CH3C(CH2)(CH3)NH2(ads) → CH3C(CH)(CH3)NH2(ads) + H(ads) on the Ni(111) surface; optB88-vdW//rev-vdW-DF2 (remark: the same calculation in rev-vdW-DF2 missed its lab check); activation energy from the adsorbed reactant 0.47 eV
reaction Ir(acac)(CO)* → Ir(CO)* + acac* on Al/Ir-terminated IrAl(110), acac: acetylacetonate; r2SCAN+rVV10//rev-vdW-DF2 (remark: the same calculation in rev-vdW-DF2 missed its lab check; the barrier may be far too high, as the path may not begin at the reactant's lowest pose); activation energy from the adsorbed reactant 1.08 eV
CH3CH2C(O)CHCHCHC(ads) → CH3CH2C(O)CHCCHC(ads) + H(ads) on the Ru(0001) surface; RPBE//rev-vdW-DF2; activation energy from the adsorbed reactant 0.30 eV
reaction Ir(acac)(CO)2* → Ir(CH3C(O)CC(CH3)O)(CO)2* + H* on Ir(111) precovered with 7.4 Si per nm², 1.61 nm² cell, acac: acetylacetonate; rev-vdW-DF2 (remark: this method missed its lab check on clean surfaces' barriers); activation energy from the adsorbed reactant 1.28 eV; saddle-point energy with respect to the gaseous reactant -0.76 eV; transition-state energy relative to that on the clean surface, both referenced to the gas phase 1.20 eV
bond-breaking step that turns adsorbed SiCl3 into adsorbed SiCl2 plus chlorine adatom on Co/Si-terminated CoSi2(110); rev-vdW-DF2 (remark: this method missed its lab check); activation energy from the adsorbed reactant 0.15 eV
Al(C2H5)3Cl* decomposition to Al(C2H5)2Cl* + C2H5* on an Al-terminated γ-TiAl(110) slab; rev-vdW-DF2 (remark: this method missed its lab check; only an estimate, as no saddle converged); activation energy from the adsorbed reactant 0.44 eV
the reaction MoOCl4* → MoOCl3* + Cl* on Mo/Si-terminated tetragonal MoSi2(110); optB88-vdW//rev-vdW-DF2 (remark: the same calculation in rev-vdW-DF2 missed its lab check; it probably has a faster way to split); activation energy from the adsorbed reactant 0.11 eV; saddle-point energy with respect to the gaseous reactant -4.83 eV
the reaction CH3CH* → CH3C* + H* on Si-terminated tetragonal WSi2(112); RPBE//rev-vdW-DF2 (remark: the surface itself rearranges); activation energy from the adsorbed reactant 0.82 eV
decomposition SiCl3F* → SiCl2F* + Cl* over Ni-terminated δ-Ni2Si(100), indexed with b < a < c; r2SCAN+rVV10//rev-vdW-DF2 (remark: the same calculation in rev-vdW-DF2 missed its lab check); activation energy from the adsorbed reactant 0.38 eV; saddle-point energy with respect to the gaseous reactant -0.70 eV
reaction CH3NH* → CH3* + NH* on Si-terminated IrSi(011) (axes b < a < c); r2SCAN+rVV10//rev-vdW-DF2 (remark: the same calculation in rev-vdW-DF2 missed its lab check); activation energy from the adsorbed reactant 2.87 eV
the reaction RuF2* → RuF* + F* on Ru/Si-terminated CsCl-type RuSi(110); rev-vdW-DF2 (remark: this method missed its lab check); activation energy from the adsorbed reactant 0.35 eV
the reaction AlH3I* → AlH3* + I* on Al-terminated θ-CuAl2(001); rev-vdW-DF2 (remark: this method missed its lab check); activation energy from the adsorbed reactant 0.24 eV
detachment of acac from SiH3 in SiH3OC(CH3)(CHC(CH3)(O))* on Mo(110), with both fragments remaining adsorbed, acac: acetylacetonate; rev-vdW-DF2 (remark: this method missed its lab check; a lower, chelated state may have been missed; it probably has a faster way to split); activation energy from the adsorbed reactant 0.20 eV
reaction Al(CH3)2* → Al(CH3)* + CH3* on Al/Ni-terminated NiAl(110) precovered with 6.4 CH per nm², slab area 0.94 × 10⁻¹⁴ cm² per cell; r2SCAN+rVV10//rev-vdW-DF2 (remark: the same calculation in rev-vdW-DF2 missed its lab check on clean surfaces' barriers; the layer has a lower arrangement that the search missed); activation energy from the adsorbed reactant 0.55 eV; transition-state energy relative to that on the clean surface, both referenced to the gas phase -0.02 eV
N(CH3)2* → CH3NCH2* + H* on Si-terminated TiSi(210) (b < c < a); r2SCAN+rVV10//rev-vdW-DF2 (remark: the same calculation in rev-vdW-DF2 missed its lab check); activation energy from the adsorbed reactant 1.05 eV
reaction cyclo[C(CCH)CCHCHCH]* → cyclo[C(C)CCHCHCH]* + CH* on Ni/Si-terminated NiSi(111); RPBE//rev-vdW-DF2 (remark: a much lower path may exist); activation energy from the adsorbed reactant 2.20 eV
HCO(ads) → CO(ads) + H(ads) on the Pt(111) surface; RPBE//rev-vdW-DF2; activation energy from the adsorbed reactant 0.33 eV
CHC(O)CHO(ads) → CHC(O)CO(ads) + H(ads) on the Cu(111) surface; RPBE//rev-vdW-DF2; activation energy from the adsorbed reactant 1.09 eV
the reaction RuO4* → RuO3* + O* on Al-terminated RuAl(100) precovered with 4.7 C2H5 per nm², 1.07 nm² cell; optB88-vdW//rev-vdW-DF2 (remark: the same calculation in rev-vdW-DF2 missed its lab check on clean surfaces' barriers; the layer rearranges into a higher form than its reference, and a lower one may exist; only an estimate, as no saddle converged); activation energy from the adsorbed reactant 0.18 eV; saddle-point energy with respect to the gaseous reactant -6.30 eV; transition-state energy relative to that on the clean surface, both referenced to the gas phase 1.28 eV
splitting of CH2CH* into co-products CH2* and CH* on the (211) face of rhodium; rev-vdW-DF2 (remark: this method missed its lab check); activation energy from the adsorbed reactant 0.99 eV
reaction Rh(CH3CH(CH2)CH3)F3* → Rh(CH3CH(CH2)CH3)F2* + F* on Al/Rh-terminated RhAl(110); optB88-vdW//rev-vdW-DF2 (remark: the same calculation in rev-vdW-DF2 missed its lab check); activation energy from the adsorbed reactant 0.35 eV
the reaction Al(N(CH3)2)(iPr-amd)* → Al(N(CH3)2)* + iPr-amd* on Al/Co-terminated CoAl(110), iPr-amd: N,N'-diisopropylacetamidinate; RPBE//rev-vdW-DF2 (remark: the program warned about an electronic state); activation energy from the adsorbed reactant 1.59 eV
the reaction SiI3N(CH3)2* → N(CH3)2* + SiI3* on Si-terminated NbSi2(10-12); rev-vdW-DF2 (remark: this method missed its lab check; only an estimate, as no saddle converged; further bonds break past the saddle); activation energy from the adsorbed reactant 0.10 eV; saddle-point energy with respect to the gaseous reactant -0.99 eV
CH3NH2* -> CH3NH* + H* on RhSi(011) with the MnP structure, Si-terminated, in the b < a < c setting; rev-vdW-DF2 (remark: this method missed its lab check); activation energy from the adsorbed reactant 0.83 eV; saddle-point energy with respect to the gaseous reactant -0.62 eV